## F-covered SiO$_2$(0001) (α-quartz, 9.7 F/nm²), etch step (*O)SiF3 + H2O(g) → *OH + SiF3(OH)(g) (H2O breaking the last Si-O back bond; once the site has reacted with 1 HF), cell area 1.44 nm²
r2SCAN+rVV10 results
Si-O distance at the transition state (a bond that the reaction forms): 1.74 Å
O-H distance at the transition state (a bond that the reaction forms): 1.27 Å
scissile O–H bond length in the transition structure: 1.16 Å
scissile Si–O bond length in the transition structure: 1.89 Å
lower bound on the wavenumber of the unstable (imaginary) mode at the TS: 1076 cm⁻¹

## gas-phase dissociative ionization e⁻ + Te(OH)(OtBu) → Te(OH) + OtBu⁺ (rearranged) + 2 e⁻
ωB97M-V//ωB97X-D3(BJ) results
remark: not checked against measurements
thermochemical threshold at 0 K: 8.24 eV

## aqueous conversion of [Ce(C2H3O3)(H2O)7]²⁺ (dodecahedral, doublet, ligand bound by 1 carboxyl O, protonated at alcohol O) to [Ce(C2H3O3)(H2O)6]²⁺ (dodecahedral, doublet, ligand bound by 1 alcohol OH and 1 carboxyl O, protonated at coordinated alcohol O), balanced by liquid water; ligand, in any protonation state: glycolate
ωB97M-V/SMD//B3LYP-D4 with 12 explicit outer waters and a learned potential's vibrations results
remark: not checked against measurements; unsure by about 10 kJ/mol
ΔG°(25 °C): 17.0 kJ/mol

## Li_Zr substitutional defect in amorphous Cu$_{50}$Zr$_{50}$, site-averaged
PBEsol on r2SCAN geometries results
remark: the same calculation in r2SCAN missed its lab check; a learned potential made the glass; only 1 site gave a value; sites were chosen for an easy hop of the host's atom
activation energy of the vacancy hop relative to that of Zr itself (difference in barriers minus vacancy binding): 0.11 eV

## NO(ad) on a Rh(111) slab preloaded with 1.9 C5H4Et groups per nm², supercell area of 1.57 nm²
rev-vdW-DF2 results
remark: this method missed its lab check on clean surfaces
adsorption energy E$_{ads}$ (negative = bound): -2.82 eV

## clean Si(001)-2×1, band of the bend of GeH bonded to three Si (2 modes per cell) at the reacting site after the step H2O(g) → OH* + H* (at the two atoms of one dimer (bare Si and bare Ge)), 2.4 nm² cell
r2SCAN+rVV10 results
remark: the product may have lower forms
intensity-weighted mean harmonic frequency: 567 cm⁻¹
harmonic wavenumber ν̃ of the deuterated analogue (D instead of H): 404 cm⁻¹

## Ru$_2$Al$_3$ in #139, Nb diffusion by exchange with a vacancy, initial configuration Nb on Ru site plus V(Ru), ground-state pair has Nb shifted to the Al site
PBEsol on r2SCAN geometries results
remark: not checked against measurements; an upper bound; activation energies built on it missed their lab check
E$_m$ in the (001) plane: 3.15 eV
upper bound on the migration barrier for three-dimensional diffusion: 8.32 eV
highest saddle-point energy for solute jumps, relative to the most stable solute–vacancy pair: 1.95 eV

## bare CoSi2(111), ending in a Si-Co-Si trilayer, C atom (bonded to O and Co, and to Co of the surface) of intact adsorbed Co2(CO)8, coverage 0.91 per nm²
r2SCAN+rVV10 results
remark: at best metastable, as a reacted form is lower
d(C–O): 1.31 Å
d(C–Co): 1.95 Å
distance from adsorbate C to the bonded surface Co atom: 1.84 Å
vertical distance above the highest heavy atom of the adsorbate-free surface: 1.2 Å

## interstitial H near the interface of amorphous Al2O3 on ZnO(11-20), 2.3 Å into ZnO off interface 1, relaxed to 1 O bond(s) at charge +1 and to 2 Zn bond(s) at charge -1
DFT-r2SCAN results
remark: one site in one model; one charge is only metastable; the same calculation in HSE06 missed its lab check
E(+1/0) − E$_V$, with E$_V$ of ZnO: 4.04 eV
E(+1/-1) − E$_V$, with E$_V$ of ZnO: 2.37 eV

## one Cl atom replacing one O atom in a-Ga$_2$O$_3$, O site, first coordination shell in the undefected structure: 3 Ga at 1.81, 1.87, 1.92 Å
HSE06 (relaxed in HSE06) results
remark: a learned potential made the glass; not checked against measurements; one site in one model
Fermi level, counted upwards from the conduction band minimum, at which the ion takes two electrons and parts into a neutral O vacancy and a distant ion (charge +1): -0.71 eV

## H-covered cubic TaN(100) at a coverage of 10.4 H atoms/nm², starting from the clean surface, 0.77 nm² supercell
r2SCAN+rVV10 results
remark: a rebuilt layer, which a real surface needn't reach; the slab may be too thin; the starting surface has a lower form
mean q$_{Bader}$(N) before modification, lifted surface N bonded to 2 added H atoms: -1.78 e
mean q$_{Bader}$(N) after modification, lifted surface N bonded to 2 added H atoms: -1.35 e
mean interatomic distance r(N–Ta) in the unmodified structure for back bonds that remain intact when surface N binds 2 added H and is lifted: 2.277 Å
N–Ta bond length following modification, averaged over the intact back bonds of raised surface N bonded to 2 added H: 2.173 Å

## Y2O3 in Ia-3, bixbyite-type structure, in tension along [100], other stresses relaxed
RPBE results
remark: past the first instability in r2SCAN
σ$_{true}$ (tension, ε = 20%): 32.9 GPa
σ$_{true}$ (tension, ε = 20.6%): 33.3 GPa
σ$_{true}$ (tension, ε = 21.2%): 33.6 GPa

## SiI$_2$CH$_3$* → CH$_3$* + SiI$_2$* on the Si/Ti-terminated C54-TiSi$_2$(131) surface, indexed with a < b < c
r2SCAN+rVV10//rev-vdW-DF2 results
remark: not checked against measurements
reaction energy relative to isolated adsorbed species, without coadsorbate interactions: 0.69 eV

## hydrogenated amorphous carbon (a-C:H) with 36% H (modelled as C96H54), reaction C-C + HBr → C-Br + H-C of one molecule with one C-C bond, at one 1.58 Å bond picked for a low transition state, with the attacked C bonded to 1 H and 2 C, and the leaving C to 4 C at angles of 91°, 113° and 133° to the bond
PBE0-D3(BJ) on r2SCAN+rVV10 geometries results
remark: the glass is a bond-switching model; the search may have missed a lower form
calculated product-state energy gap of the cell at the Gamma point: 3.60 eV

## wurtzite AlN in #186, Sc dopant on an Al site complexed with an Al vacancy, net magnetization 2 μB (q = -1), 1 μB (q = -2)
HISS results
remark: such barriers missed their lab check, and real ones can be far lower
Marcus barrier height for electron trapping at the defect with charge -1: 2.20 eV
non-radiative hole-capture barrier by Marcus theory, starting from charge state -2: 1.11 eV

## single Zr atom adsorbed on monolayer WS$_2$
HSE06+D3(BJ)//r2SCAN+rVV10 results
remark: the same calculation in r2SCAN+rVV10 missed its lab check on metal adatoms; the adatom is metastable, as it's lower once it enters or rearranges the surface
ΔE$_{ads}$ from the free atom (negative = exothermic): -2.488 eV

## Pca2₁ ZrO$_2$ with Ba on 3.12% and W on 3.12% of the cation sites, fully relaxed, one Zr$_{30}$BaWO$_{64}$ SQS, lowest unconstrained polarization switching pathway found for 32 f.u.
DFT-r2SCAN results
remark: not checked against measurements
ferroelectric switching energy barrier: 10.9 meV per formula unit

## the gas-phase protolysis Si(OCH3)4 + CH3SH → Si(OCH3)3(SCH3) + CH3OH
ωB97X-D3(BJ) results
activation entropy ΔS‡ at 298 K and 1 bar for the singlet pathway from isolated reactants: -186.9 J/(mol K)
ZPE contribution to ΔH‡ relative to the separated reactants on the singlet surface: 4.9 kJ/mol

## cubic BN, Cr dopant on a B site, charge -1, spin 2, about Cs symmetry, nucleus: B with 4 N at 1.49 to 1.59 Å, 2.6 Å from the atom with the most spin, mean of 4 alike
DFT-HSE06 results
¹¹B nuclear quadrupole coupling eQV_zz/h: -0.63 MHz
η$_Q$: 0.49
integrated spin magnetization in the atom's Voronoi volume: 0.025 electrons
atomic s spin population ρ$_s$ (PAW sphere): 0.002 electrons
integrated p spin density inside the atomic PAW sphere: 0.004 electrons

## hydroxylated α-Al2O3(0001), with 15.3 bridging OH per nm², band of the O-H stretch of hydrogen-bonded OH bonded to two Al and Zn (the lower in wavenumber of 2 such; one mode per cell) at the reacting site after the step O-SiMe3* + ZnEt2 → O-ZnEt* + SiMe3Et (earlier: SiMe3(NMe2) binds at O-H and loses NMe2 as HNMe2), 1.4 nm² cell
r2SCAN+rVV10 results
remark: such values missed their lab check in r2SCAN+rVV10; the product may have lower forms; rough for a hydrogen-bonded group
anharmonic frequency (Morse estimate): 3302 cm⁻¹

## clean hexagonal La$_2$O$_3$(0001), Hf atom (bonded to 4 Cl, and to O of the surface) of intact adsorbed HfCl4, coverage = 0.83/nm2
PBEsol ΔSCF on r2SCAN+rVV10 geometries results
remark: its lab check passed, but had no case like this; its calibration, in a metal, may not carry over; a little less sure, as it converged slowly; less sure for a transition metal in a compound
E$_B$(Hf 4f7/2) (adsorbate-free surface E$_{vac}$ = 0, calibrated to one experimental line): 21.21 eV

## WC in P-6m2, He migration by the interstitial mechanism
PBEsol on rescaled r2SCAN geometries results
remark: not checked against measurements
classical energy barrier to three-dimensional migration (no ZPE): 1.81 eV
energy barrier to diffusion in 3D with zero-point vibrational energy from r2SCAN: 1.79 eV

## TiSi in #62, Ta diffusion by exchange with a vacancy, on the Ti site, paired with a V_Ti, axes b < c < a, rich limits from the pure elements or spontaneous vacancy formation, competing phases ignored
optB86b-vdW on r2SCAN geometries results
remark: the same calculation in r2SCAN missed its lab check; diffusion in real samples may be far faster
activation energy of diffusion with equilibrium vacancies, Ti-rich: 7.02 eV
activation energy of diffusion with equilibrium vacancies, Si-rich: 5.48 eV

## aqueous conversion of [TeO2(C2H4NO2)2(OH)]⁻ (distorted octahedral, singlet, ligand bound by 2 amine N and 1 carboxyl O) to [TeO(C2H4NO2)2(OH)3]⁻ (octahedral, singlet, ligand bound by 2 amine N), balanced by liquid water; ligand, in any protonation state: glycinate
PBE0-D3(BJ)/SMD//B3LYP-D4 with no outer waters results
remark: not checked against measurements
ΔG°(25 °C): 7.7 kJ/mol